DFT results

crystal	space group	theory	volume [A^3/atom]
K2Ti2O5	Pbam	r2SCAN meta-GGA	13.8